First-principles data

Formula; Symmetry; Case; Functional; Result
GaCo2F7; P21212; -; r²SCAN+U; "site magnetic moment (max.) 2.64 Bohr magnetons; μ0M 0.00 T; magnetic energy difference ΔE = E_other − EFM (lowest-energy other order) -11 meV per magnetic atom"
Ag4Ti; I4/m; (2 3 1) slab; r²SCAN; WF 4.25 eV
PuTh2La2; I4/mmm; -; r²SCAN+rVV10; "G-modulus 26.6 GPa; Young's modulus 65.3 GPa"
NaMoRe2O6; P-1; -; r²SCAN; ΔEf -1.78 eV/atom
Co4Fe3; C2/m; -; r²SCAN; volume per atom 11.3 Å^3/atom
CuLa2SrO5; C2/m; -; r²SCAN; "site magnetic moment (max.) 0.54 Bohr magnetons; μ0M 0.00 T; magnetic energy difference ΔE = E_other − EFM (lowest-energy other order) -168 meV per magnetic atom"
PtK2Cs2C2I2; C2/m; -; HSE; computed min. direct gap 1.72 eV
W2MoSi3; P4/nmm; (111) surface; r²SCAN; surface formation energy 2.48 J/m2
ZnB4Sb3; P1; -; r²SCAN+rVV10; volume per atom 17.9 Å^3/atom
Th4NiN3; Cmcm; -; r²SCAN; volume per atom 18.2 Å^3/atom
TeF2; Pnn2; -; r²SCAN+rVV10; "density 5.31 g/cc; E_compound − E_competing phases 396 meV per atom; cohesive energy 2.92 eV/atom"
Yb2La2Te5; Cmcm; -; r²SCAN; net magnetization 0.00 Bohr magnetons per atom
SnAu2O4; P2/m; -; r²SCAN+rVV10; computed energy band gap 0.00 eV
Al3Pt2Si; Pn-3m; -; r²SCAN; net magnetization 0.00 Bohr magnetons per atom
BiIn5Se; P-3m1; -; r²SCAN+rVV10; ΔEf -0.10 eV/atom
Sn2MoTe5; Cm; -; r²SCAN+rVV10; ΔEf -0.14 eV/atom